Simulation summary

PBE predicts that La2Sb (space group I4/mmm) has a DOS within ~0.2 eV of EF of 1.316 states/eV per atom.
PET-OMat-S (machine-learned potential) predicts that CoNiSi2 (space group Pmn21) (+1% biaxial strain in the (100) plane) has a V/N of 12.0 Å³/atom.
PBEsol predicts that gamma-Ba4Ta2O9 (space group P6_3/m) (under biaxial strain of -2.4% in the (0001) plane) has a perpendicular strain ε⊥ along the (0001) normal of 2.481 %.
MACE-MPA-0 (machine-learned potential) gives Al3NPAs (space group P3m1) a V/N of 17.7 Å³/atom.
PBEsol gives ordered In0.5Ga0.5S (space group Pmn2_1) a lattice parameter a of 3.772 Å, a unit-cell parameter b of 4.466 Å, a c of 10.14 Å, a mass density of 4.834 g/cm3 and a mean nearest-neighbour distance of 2.383 Å.
HSE03 predicts that ordered MgS0.5Se0.5 (space group P3m1) has a computed electronic band gap of 3.67 eV.
PBEsol predicts that MgCdF4 (space group Cmmm) (+1.5% biaxial strain in the (010) plane) has a computed electronic band gap of 3.95 eV.
PBEsol predicts that HfZr2Cr (space group Pmmm) has a magnetic moment of 0.44 μB per atom.
PBEsol predicts that CsCl-type MgGd has a ⟨vF⟩ of 2.700 10⁵ m/s, a Voigt–Reuss–Hill shear modulus of 20.93 GPa, a Hill-averaged Young's modulus of 53.54 GPa, a single-crystal elastic constant C11 of 49.85 GPa, a single-crystal elastic constant C12 of 35.62 GPa and a single-crystal elastic constant C44 of 41.46 GPa.
GW (G₀W₀@PBE) predicts that Ca2H2ClBr (space group P4mm) (under biaxial strain of -3% in the (001) plane) has a computed electronic band gap of 6.19 eV.
PET-OMat-S (machine-learned potential) predicts that PtPd5Ge2Si (space group Pm) has an E_form of -0.56 eV per atom.
PBE predicts that MoGe3 (space group Pm-3n) has a V/N of 16.3 Å³/atom.